DFT results

| formula | system | functional | remark | charge-state transition level (-/+) under the CBM [eV] |
|---|---|---|---|---|
| O-site F dopant in a-InGaZnO4 | at an O site originally bonded to Ga at 1.88 Å, Zn at 2.06 Å, Ga at 2.15 Å, In at 2.18 Å | DFT-HSE06 | a learned potential made the glass; not checked against measurements; one site in one model; may include the glass's own relaxation; in a larger cell the conduction band may take its electrons | -1.08 |